DFT results

Calculations on ScNi$_{6}$Sn$_{6}$ (P6/mmm) with DFT (r2SCAN) yield an unscreened Drude plasma energy of 3.11 eV, a smallest principal Drude plasma energy ħω_p of 2.76 eV, a position of the lowest plasmon resonance of 15.74 eV, a solar-weighted absorptance of an optically thick sample of 46 %, a daylight transmission at 10 nm thickness of 22 % and a spectral width of the indefinite-permittivity range of 0.00 eV.
Calculations on CaPdGa$_{3}$ (I4mm) with DFT (r2SCAN) yield an unscreened Drude plasma energy of 6.27 eV, a smallest principal Drude plasma energy ħω_p of 6.17 eV, a position of the lowest plasmon resonance of 13.22 eV, a negative of the ratio of the real to the imaginary part of the permittivity at 633 nm of 0.97, a solar-weighted absorptance of an optically thick sample of 31 % and a daylight transmission at 10 nm thickness of 30 %.
Calculations on Ag$_{6}$Al (C2/m) with DFT (r2SCAN) yield an unscreened Drude plasma energy of 8.04 eV, a smallest principal Drude plasma energy ħω_p of 7.38 eV, a negative of the ratio of the real to the imaginary part of the permittivity at 633 nm of 4.9, a solar-weighted absorptance of an optically thick sample of 14 %, a daylight transmission at 10 nm thickness of 52 % and a spectral width of the indefinite-permittivity range of 0.00 eV.
Calculations on La$_{3}$Ag$_{7}$Si$_{4}$ (C2/m) with DFT (r2SCAN) yield an unscreened Drude plasma energy of 2.68 eV, a smallest principal Drude plasma energy ħω_p of 2.04 eV, a position of the lowest plasmon resonance of 12.76 eV, a solar-weighted absorptance of an optically thick sample of 46 %, a daylight transmission at 10 nm thickness of 25 % and a spectral width of the indefinite-permittivity range of 0.00 eV.
Calculations on ScZrAu$_{2}$ (P4/mmm) with DFT (r2SCAN) yield an unscreened Drude plasma energy of 4.22 eV, a smallest principal Drude plasma energy ħω_p of 3.97 eV, a position of the lowest plasmon resonance of 12.44 eV, a negative of the ratio of the real to the imaginary part of the permittivity at 633 nm of 0.53, a solar-weighted absorptance of an optically thick sample of 41 % and a daylight transmission at 10 nm thickness of 52 %.
With DFT (r2SCAN), we obtain for SrCuSn$_{6}$ (P4/mmm) an unscreened Drude plasma energy of 5.05 eV, a position of the lowest plasmon resonance of 12.49 eV, a negative of the ratio of the real to the imaginary part of the permittivity at 633 nm of 0.61, a solar-weighted absorptance of an optically thick sample of 28 %, a daylight transmission at 10 nm thickness of 17 % and a spectral width of the indefinite-permittivity range of 0.00 eV.
Calculations on Sc2GeTe (R3m) with DFT (r2SCAN) yield an unscreened Drude plasma energy of 1.83 eV, a smallest principal Drude plasma energy ħω_p of 1.59 eV, a position of the lowest plasmon resonance of 16.29 eV, an interband threshold energy E$_{ib}$ of 0.58 eV, a solar-weighted absorptance of an optically thick sample of 56 % and a daylight transmission at 10 nm thickness of 32 %.
Calculations on LaCo$_{4}$Cu (P-6m2) with DFT (r2SCAN) yield an unscreened Drude plasma energy of 4.05 eV, a smallest principal Drude plasma energy ħω_p of 3.52 eV, a position of the lowest plasmon resonance of 10.81 eV, a negative of the ratio of the real to the imaginary part of the permittivity at 633 nm of 0.25, a solar-weighted absorptance of an optically thick sample of 38 % and a daylight transmission at 10 nm thickness of 23 %.